Computed values

| compound | case | theory | remark | result |
|---|---|---|---|---|
| interstitial H near the interface of amorphous SiO2 on amorphous InGaZnO4 (model 2) | 2.0 Å into the amorphous SiO2 from interface 2, bonded to 1 O at charge +1, bonded to 1 Ga + 1 In at charge -1 | TASK | one site in one model; one charge is only metastable; its depth differs with its charge; the same calculation in HSE06 missed its lab check | transition level above valence band of amorphous InGaZnO4 (+1/-1) 2.53 eV |
| oxygen vacancy with incorporated nitrogen near the interface between amorphous Al2O3 and the amorphous InGaZnO4 beneath it | at a depth of 0.2 Å in amorphous InGaZnO4 from interface 1 | TASK | one site in one model; a metastable level in HSE06; the same calculation in HSE06 missed its lab check | transition level above valence band of amorphous InGaZnO4 (0/-1) 1.25 eV |